Task: estimate the r2SCAN+D3(BJ)-ATM result for a neutral Zn-on-Cd antisite (4-fold site) in Cd3ZnSn2O8 (space group Imm2) (28-atom cell, from the pure elements).
Answer: formation energy -0.4 eV

Q: What does PET-OMat-S (machine-learned potential) give for Au at the Pd position (AuPd) (site 1 of 2) in La₈Pd₅Pt (space group I-4, tetragonal) (1 in 10)?
A: The substitution energy is 0.1 eV.

Q: What does HSE give for Mn at the vanadium position (Mn(V)) (next to 2 Ti, 3 V and 9 W) in Ti₂V₅W₅ (space group P3m1, trigonal) (1 in 15)?
A: The substitution energy is 1.6 eV.

Task: estimate the WC result for the (010) surface of CsVCl6 (space group C2/m) (6.9 Å film).
Answer: IP 6.8 eV

Q: What does GGA-PBEsol give for Ru at the Rh position (RuRh) in Mn₄RhTa (space group F-43m, cubic) (1 in 4) (remark: doubtful: the average over energy may be far from the value at the Fermi level itself, and can even change the other way)?
A: The density of electronic states g(E) within roughly 0.4 eV on either side of the Fermi level is 1.222 states/eV per atom.

Task: estimate the HSE result for a (110) slab of Au₄PtY₅ (space group P4/mmm, tetragonal) (10.0 Å film).
Answer: work function φ 3.3 eV

Q: What does r2SCAN+SOC give for Ti at the vanadium position (Ti(V)) in MnMoV₂ (space group Fm-3m, cubic) (25% Ti)?
A: The density of electronic states g(E) within roughly 0.4 eV on either side of the Fermi level is 0.792 states/eV per atom.

Task: estimate the PET-OMat-S (machine-learned potential) result for Ir₂La₅Zn₅ (space group C2/m, monoclinic).
Answer: lowest optical-branch frequency at the BZ center (negative for an imaginary mode) 45.17 cm-1